Calculations on Cu segregant at the Al-terminated Ir(111)/α-Al2O3(0001) coincidence interface (preferred site, area per solute 0.77 nm², surface cell ratio 3:1, relative rotation 30°, residual Al2O3 strain -1.1% / -1.1%) with r2SCAN (remark: an idealized interface, with no sites tried inside the Al2O3) yield a nearest Ir neighbor distance of the Cu solute of 2.65 Å, a Bader charge on the Cu solute atom of 0.43 e and a copper solute atomic volume from Voronoi analysis of 13.8 Å^3.